r²SCAN+rVV10 with HSE06 band edges gives In-site As in indium phosphide InP (with the pure elements as reservoirs) (remark: not checked against measurements) a formation energy for E<sub>F</sub> in the middle of the band gap of 2.23 eV and a favored charge state for the Fermi level at the gap center of 1 e. r²SCAN with HSE06 band edges predicts that Ta-site Sn in anosovite-type Ta<sub>3</sub>N<sub>5</sub> (on the 8f site with 6 N neighbours at a mean 2.09 Å, with the pure elements as reservoirs) (remark: not checked against measurements) has a formation energy for E<sub>F</sub> in the middle of the band gap of 5.25 eV and a favored charge state for the Fermi level at the gap center of -1 e. HSE06 predicts that As-site Ge in monoclinic As<sub>2</sub>Se<sub>3</sub> (P2<sub>1</sub>/c) (on the 4e site with 3 Se neighbours at a mean 2.42 Å, with the pure elements as reservoirs) (remark: not checked against measurements) has a formation energy for E<sub>F</sub> in the middle of the band gap of 0.24 eV, a favored charge state for the Fermi level at the gap center of -1 e, a formation energy E<sub>f</sub> of the defect with charge +1 for a Fermi level at the top of the valence band of -0.39 eV and a formation energy E<sub>f</sub> of the defect with charge -1 for a Fermi level at the top of the valence band of 1.27 eV. r²SCAN with HSE06 band edges predicts that Si-site As in beta-Si<sub>3</sub>N<sub>4</sub> (P6<sub>3</sub>/m) (with the pure elements as reservoirs) (remark: not checked against measurements) has a formation energy for E<sub>F</sub> in the middle of the band gap of 5.69 eV and a favored charge state for the Fermi level at the gap center of 1 e. r²SCAN with HSE06 band edges predicts that Si-site Sn in α-quartz SiO<sub>2</sub> (P3<sub>2</sub>21) (with the pure elements as reservoirs) (remark: not converged with the cell's size; not checked against measurements) has a formation energy for E<sub>F</sub> in the middle of the band gap of 5.07 eV and a favored charge state for the Fermi level at the gap center of 0.00 e. rev-vdW-DF2 with HSE06 band edges gives an interstitial B atom in ordered Hf<sub>0.5</sub>Zr<sub>0.5</sub>O<sub>2</sub> (P2<sub>1</sub>) (an ordered alloy, with the pure elements as reservoirs) (remark: a lower state may be missing; not checked against measurements) a formation energy for E<sub>F</sub> in the middle of the band gap of 0.72 eV and a favored charge state for the Fermi level at the gap center of 3 e. rev-vdW-DF2 with HSE06 band edges predicts that interstitial H in 2H-WS2 (P63/mmc) (with the pure elements as reservoirs) (remark: not checked against measurements) has a formation energy for E<sub>F</sub> in the middle of the band gap of 1.67 eV and a favored charge state for the Fermi level at the gap center of 1 e. r²SCAN+rVV10 with HSE06 band edges predicts that Cd-site Zr in wurtzite CdSe (with the pure elements as reservoirs) (remark: not checked against measurements) has a formation energy for E<sub>F</sub> in the middle of the band gap of -1.51 eV and a favored charge state for the Fermi level at the gap center of 2 e. r²SCAN with HSE06 band edges predicts that Si on O's site in hexagonal La2O3 (P-3m1) (on the 2d site with 4 La + 3 O neighbours at a mean 2.60 Å, with the pure elements as reservoirs) (remark: an unsure finite-size correction; not checked against measurements) has a formation energy for E<sub>F</sub> in the middle of the band gap of 4.26 eV and a favored charge state for the Fermi level at the gap center of 6 e. rev-vdW-DF2 with HSE06 band edges gives substitutional Zr in C (Fd-3m) (with the pure elements as reservoirs) (remark: not converged with the cell's size; not checked against measurements) a formation energy for E<sub>F</sub> in the middle of the band gap of 13.41 eV and a favored charge state for the Fermi level at the gap center of 0.00 e. HSE06 predicts that an interstitial Mo atom in baddeleyite-type HfO<sub>2</sub> (with the pure elements as reservoirs) (remark: a lower state may be missing; a hybrid suits this metal reservoir poorly; not checked against measurements) has a formation energy for E<sub>F</sub> in the middle of the band gap of 4.07 eV, a favored charge state for the Fermi level at the gap center of 2 e, a formation energy E<sub>f</sub> of the defect with charge +5 for a Fermi level at the top of the valence band of -7.53 eV, a formation energy E<sub>f</sub> of the defect with charge +4 for a Fermi level at the top of the valence band of -6.22 eV, a formation energy E<sub>f</sub> of the defect with charge +3 for a Fermi level at the top of the valence band of -4.31 eV and a formation energy E<sub>f</sub> of the defect with charge +2 for a Fermi level at the top of the valence band of -1.61 eV. HSE06 predicts that S-site Sb in 3R-MoS<sub>2</sub> (R3m) (on the 3a site with 3 Mo neighbours at a mean 2.40 Å, with the pure elements as reservoirs) (remark: not checked against measurements) has a formation energy for E<sub>F</sub> in the middle of the band gap of 1.87 eV, a favored charge state for the Fermi level at the gap center of -1 e and a formation energy E<sub>f</sub> of the defect with charge -1 for a Fermi level at the top of the valence band of 2.54 eV. HSE06 predicts that interstitial W in wurtzite CdS (P63mc) (with the pure elements as reservoirs) (remark: a lower state may be missing; a hybrid suits this metal reservoir poorly; not checked against measurements) has a formation energy for E<sub>F</sub> in the middle of the band gap of 3.77 eV, a favored charge state for the Fermi level at the gap center of 3 e, a formation energy E<sub>f</sub> of the defect with charge +3 for a Fermi level at the top of the valence band of 0.43 eV and a formation energy E<sub>f</sub> of the defect with charge +1 for a Fermi level at the top of the valence band of 3.69 eV. r²SCAN with HSE06 band edges predicts that Ge-site C in zinc-blende Ge<sub>0.5</sub>Si<sub>0.5</sub> (F-43m) (with the pure elements as reservoirs) (remark: not checked against measurements) has a formation energy for E<sub>F</sub> in the middle of the band gap of 1.75 eV and a favored charge state for the Fermi level at the gap center of 0.00 e. r²SCAN with HSE06 band edges predicts that Al-site Pb in CuAu-ordered Ga<sub>0.5</sub>Al<sub>0.5</sub>As (P-4m2) (an ordered alloy, with the pure elements as reservoirs) (remark: not checked against measurements) has a formation energy for E<sub>F</sub> in the middle of the band gap of 2.01 eV and a favored charge state for the Fermi level at the gap center of 1 e. HSE06 gives C-site Ta in 4H-SiC (on the 2a site with 4 Si neighbours at a mean 1.89 Å, with the pure elements as reservoirs) (remark: a hybrid suits this metal reservoir poorly; not checked against measurements) a formation energy for E<sub>F</sub> in the middle of the band gap of 8.63 eV, a favored charge state for the Fermi level at the gap center of 1 e, a formation energy E<sub>f</sub> of the defect with charge +3 for a Fermi level at the top of the valence band of 5.38 eV, a formation energy E<sub>f</sub> of the defect with charge +2 for a Fermi level at the top of the valence band of 5.78 eV, a formation energy E<sub>f</sub> of the defect with charge +1 for a Fermi level at the top of the valence band of 7.06 eV and a formation energy E<sub>f</sub> of the defect with charge 0 for a Fermi level at the top of the valence band of 9.49 eV. r²SCAN+rVV10 with HSE06 band edges gives Br on N's site in h-BN (P63/mmc) (with the pure elements as reservoirs) (remark: not converged with the cell's size; not checked against measurements) a formation energy for E<sub>F</sub> in the middle of the band gap of 8.65 eV and a favored charge state for the Fermi level at the gap center of 0.00 e. r²SCAN with HSE06 band edges gives Al-site Zr in corundum (Al<sub>2</sub>O<sub>3</sub>) (with the pure elements as reservoirs) (remark: not checked against measurements) a formation energy for E<sub>F</sub> in the middle of the band gap of 1.06 eV and a favored charge state for the Fermi level at the gap center of 1 e. rev-vdW-DF2 with HSE06 band edges gives Hf on Ti's site in anatase TiO2 (I41/amd) (with the pure elements as reservoirs) (remark: not checked against measurements) a formation energy for E<sub>F</sub> in the middle of the band gap of -0.79 eV and a favored charge state for the Fermi level at the gap center of 0.00 e. rev-vdW-DF2 with HSE06 band edges gives Br on Se's site in cristobalite-like GeSe2 (I-42d) (with the pure elements as reservoirs) (remark: not checked against measurements) a formation energy for E<sub>F</sub> in the middle of the band gap of 0.38 eV and a favored charge state for the Fermi level at the gap center of 1 e. r²SCAN with HSE06 band edges predicts that Al-site Rh in aluminum arsenide AlAs (with the pure elements as reservoirs) (remark: not checked against measurements) has a formation energy for E<sub>F</sub> in the middle of the band gap of 2.42 eV and a favored charge state for the Fermi level at the gap center of 0.00 e. HSE06 predicts that Si on Li's site in ferroelectric LiTaO3 (R3c) (with the pure elements as reservoirs) (remark: not checked against measurements) has a formation energy for E<sub>F</sub> in the middle of the band gap of -1.95 eV, a favored charge state for the Fermi level at the gap center of 3 e, a formation energy E<sub>f</sub> of the defect with charge +3 for a Fermi level at the top of the valence band of -10.18 eV and a formation energy E<sub>f</sub> of the defect with charge +2 for a Fermi level at the top of the valence band of -5.17 eV. HSE06 gives Al-site Si in α-AlF<sub>3</sub> (with the pure elements as reservoirs) (remark: not checked against measurements) a formation energy for E<sub>F</sub> in the middle of the band gap of 2.35 eV, a favored charge state for the Fermi level at the gap center of 1 e, a formation energy E<sub>f</sub> of the defect with charge +1 for a Fermi level at the top of the valence band of -2.92 eV and a formation energy E<sub>f</sub> of the defect with charge -1 for a Fermi level at the top of the valence band of 14.60 eV. r²SCAN with HSE06 band edges predicts that N-site Br in ordered In<sub>0.125</sub>Al<sub>0.875</sub>N (Cm) (an ordered alloy, on the 2a site with 4 Al neighbours at a mean 1.94 Å, with the pure elements as reservoirs) (remark: a lower state may be missing; not converged with the cell's size; not checked against measurements) has a formation energy for E<sub>F</sub> in the middle of the band gap of 3.15 eV and a favored charge state for the Fermi level at the gap center of 2 e.